DFT results

HSE06 run on a-Si₂N₂O, silicon-site gold (remark: this method missed its lab check in oxides; a learned potential made the glass) finished: SD of vertical charge transition level from E_VBM across defect sites (q: -1 → -2) = 0.87 eV, SD of vertical charge transition level from E_VBM across defect sites (q: -2 → -1) = 0.52 eV
HSE06 run on a-Al₃NO₃, oxygen-site carbon (remark: this method missed its lab check in oxides; a learned potential made the glass; often inside a band) finished: SD of vertical charge transition level from E_VBM across defect sites (q: +1 → +2) = 0.28 eV, SD of vertical charge transition level from E_VBM across defect sites (q: -1 → -2) = 0.62 eV